First-principles data

- cubic Y2O3 [Ia-3], N on O's site next to N on O's site: r2SCAN meta-GGA (remark: N_O–N_O(+4) may not be converged; the host may rearrange around N_O–N_O(+4)) (4+/3+) charge transition level above the VBM 0.13 eV
- monoclinic HfO$_{2}$ [No. 14], pair made of S at the O position and Cu at an interstitial site (S$_{\mathrm{O}}$–Cu$_{\mathrm{i}}$): HSE06 hybrid DFT (remark: S_O–Cu_i(+7) may not be converged; S_O–Cu_i(+6) may not be converged; the host may rearrange around S_O–Cu_i(+7); a level of S_O–Cu_i may be missing) (7+/6+) charge transition level above the VBM 0.64 eV, (7+/6+) charge transition level below the CBM 5.04 eV
- monoclinic Li$_{3}$BN$_{2}$, H at an interstitial site (H$_{\mathrm{i}}$): r2SCAN with HSE06 band edges (+/−) charge transition level above the VBM 2.69 eV, (+/−) charge transition level below the CBM 2.02 eV
- rhombohedral ZnInGaO$_{4}$ [No. 160], Rh at the In position (Rh$_{\mathrm{In}}$): r2SCAN with HSE06 band edges (2+/+) charge transition level above the VBM 0.58 eV, (+/0) charge transition level above the VBM 1.37 eV, (+/0) charge transition level below the CBM 1.64 eV
- MgO, pair made of Li at the Mg position and Sc at the Mg position (Li$_{\mathrm{Mg}}$–Sc$_{\mathrm{Mg}}$): PBE0 (remark: at or just beyond a band edge in HSE06) (0/−) charge transition level above the VBM 7.10 eV, (0/−) charge transition level below the CBM 0.18 eV
- BaSnF4 [P4/nmm], interstitial H: DD-RSH-CAM (+/−) charge transition level above the VBM 3.71 eV, (+/−) charge transition level below the CBM 2.05 eV
- monoclinic Sn$_{2}$TeS$_{3}$ [No. 12], Al at the Sn position (Al$_{\mathrm{Sn}}$), 4i site at (0.25, 0, 0.5): HSE06 hybrid DFT (0/−) charge transition level above the VBM 0.30 eV, (0/−) charge transition level below the CBM 0.75 eV
- tetragonal In$_{2}$TeSe$_{2}$ [No. 109], Se self-interstitial (Se$_{\mathrm{i}}$): r2SCAN+rVV10 with HSE06 band edges (remark: further charges may be stable) (0/2−) charge transition level above the VBM 1.96 eV, (0/2−) charge transition level below the CBM 0.24 eV
- Si, pair made of substitutional Au and Fe at an interstitial site (Au$_{\mathrm{Si}}$–Fe$_{\mathrm{i}}$): r2SCAN meta-GGA (+/0) charge transition level above the VBM 0.26 eV, (0/−) charge transition level above the VBM 0.61 eV
- GaN, pair made of B at the Ga position and the Ga self-interstitial (B$_{\mathrm{Ga}}$–Ga$_{\mathrm{i}}$): r2SCAN meta-GGA (+/0) charge transition level above the VBM 2.40 eV
- MgHgCd2Se4 [I-42m], Mg vacancy: r2SCAN+rVV10 with HSE06 band edges (remark: further charges may be stable) (2+/0) charge transition level above the VBM 0.44 eV, (2+/0) charge transition level below the CBM 1.17 eV, (0/2−) charge transition level above the VBM 0.84 eV, (0/2−) charge transition level below the CBM 0.77 eV
- tetragonal SrLaGaO$_{4}$ [No. 107], N at the O position (N$_{\mathrm{O}}$), site 4b, x/a = 0, y/b = 0.5, z/c = 0.15: HSE06 hybrid DFT (remark: further charges may be stable) (3+/2+) charge transition level above the VBM 1.42 eV, (3+/2+) charge transition level below the CBM 3.36 eV, (2+/+) charge transition level above the VBM 1.51 eV, (2+/+) charge transition level below the CBM 3.27 eV, (+/0) charge transition level above the VBM 1.83 eV, (+/0) charge transition level below the CBM 2.95 eV